r2SCAN+rVV10+SOC predicts that SnZnPSb in I212121, No. 24 (remark: doubtful: it includes the strain energy of another functional's geometry) has a formation energy of -0.12 eV/atom.